Simulation summary

Calculations on CuCa3N2O (P4/mmm) (+1% uniaxial strain along [001]) with r2SCAN+D3(BJ) yield a volume of 15 A^3/atom. Calculations on AuZnRbTe2 (Cmme) with CHGNet 0.3.0 (machine-learned potential) yield a volume of 36 A^3/atom. With r2SCAN+D3(BJ), we obtain for NbZrI6 (P-31m) (remark: doubtful: the cells may be in different spin or electronic states, so their differences needn't come from the stated change) a volume of 36 A^3/atom. With r2SCAN+rVV10, we obtain for ordered Zr0.75Ti0.25O2 (P-43m) (at 5 GPa) a volume of 11 A^3/atom. With MACE-MPA-0 (machine-learned potential), we obtain for GaInNSb (P3m1) (at 12 GPa) a volume of 18 A^3/atom. With PET-OMAD-S+D3(BJ) (machine-learned potential), we obtain for YKCs2Br6 (Fm-3m) (+2.4% biaxial strain in the (001) plane) a volume of 39 A^3/atom. With SG4, we obtain for ordered Cs0.5Rb0.5Hg2As (Pmm2) a volume of 32 A^3/atom. With r²SCAN, we obtain for ZnCu2O4 (I4_1/a) (+2.4% biaxial strain in the (001) plane) a volume of 10 A^3/atom. With r²SCAN, we obtain for Ti2PtSiGe (Cmmm) a volume of 15 A^3/atom. Calculations on Ag6CaGe2 (P4/mmm) with PET-OMat-S (machine-learned potential) yield a volume of 20 A^3/atom. Calculations on Y2Fe2In (Cmmm) with SevenNet-l3i5 (machine-learned potential) yield a volume of 21 A^3/atom. Calculations on Ta2Pd2GeSi (Pmc21) with MACE-MPA-0 (machine-learned potential) yield a volume of 15 A^3/atom.